Calculated properties

T-phase (P42/nmc) ZrO2 (001) film with 6 layers of metal ions and vacuum on both sides, Miller indices refer to a 3.6 × 3.6 × 5.2 Å cell, 2 O per 26 Å² cell on each surface replaced by 2 F each
functional: r²SCAN on r²SCAN+rVV10 geometries
remark: not checked against measurements; the bare film is only metastable; it may have no barrier to the lower form; only metastable
substitution energy per O replaced with 2 F, relative to the clean slab, with HF as reactant and H2O as by-product (negative if exothermic): -1.927 eV

free-standing (001) slab of polar orthorhombic (Pca21) Hf0.5Zr0.5O2 with 6 cation layers, P along c, Hf and Zr in alternate planes, biaxial strain +1.5%, 1 OH⁻ on the positive polar surface and 1 H⁺ on the negative polar surface per 27 Å² cell
functional: r²SCAN on r²SCAN+rVV10 geometries
remark: not checked against measurements; rough, as the bare film leaves this phase
reaction energy relative to the bare film per pair of charges added to the surfaces, with uptake of H2O (negative if favorable): -0.930 eV

free-standing (100) slab of polar orthorhombic (Pca21) HfO2 with 6 cation layers, polar c axis, 2 O adsorbed as peroxide per 25 Å² cell on each surface
functional: one-shot HSE06 on r²SCAN+rVV10 orbitals and geometries
remark: not checked against measurements; the bare film is only metastable
adsorption energy per O atom as peroxide, relative to the bare film and O2 (negative if favorable): 0.558 eV
ionisation energy minus that of the adsorbate-free film (taken from the bulk valence band edge, mean of both sides): 1.09 eV